Calculated properties

We ran r2SCAN on AuGe in P6$_3$/mmc and found that its heat of formation is 0.12 eV atom⁻¹.
When Na$_2$BeI$_4$ in P2$_1$ is calculated with r2SCAN, the average volume per atom is 36.0 Å³/atom.